Simulation summary

Compound & Space group & Functional & Result \\
\hline
TiMoC2 & P-6m2 & r²SCAN & formation energy -0.44 eV per atom \\
cubic Ni$_2$TiGe (nickel titanium germanide) & Fm$\bar{3}$m & r²SCAN & V/N 12.4 Å³/atom \\